{"formula": "Zr3NiAl3Si2", "sg": "P-62m", "xc": "r2SCAN", "DOS(E_F) [per eV per atom]": 0.56}